Crystal & Space group & System & Method & Remark & Relative energy ΔE (FM start = 0) [meV per Fe atom] \\
\hline
hexagonal FeH$_3$Na & P6$_3$/mmc & spins up-down-up-down & r²SCAN+SOC & doubtful & 76.35 \\
tetragonal Ba$_2$FeO$_6$Sc & P4/mmm & spins up-up-down & GGA-PBEsol & doubtful & 54.66 \\
Fe4Ge & I4/m & spins up-up-down & HSE06 & doubtful & 443.8 \\
cubic FeTa & Pm$\bar{3}$m & spins up-up-down-down & LDA & doubtful & 46.98 \\
tetragonal Fe$_2$InTi & P4/mmm & spins up-up-down-down & AM05 & doubtful: it includes the strain energy of another functional's geometry & 7.445 \\
Ba2Fe2O5 & P4/mmm & spins up-up-down-down & PBEsol+U & doubtful & -115.8 \\
FeNi2Se4 & C2/m & spins up-up-down & r²SCAN & doubtful & 136.4 \\
FeIr6Al & P4/mmm & spins up-up-down & GGA-PBEsol & doubtful & -13.20 \\
tetragonal AlCFe$_2$Ru & P4/mmm & spins up-up-down & N12 & doubtful & 6.759 \\
TiFe4Ir & F-43m & spins up-up-down-down & HSE06 & doubtful & 521.3 \\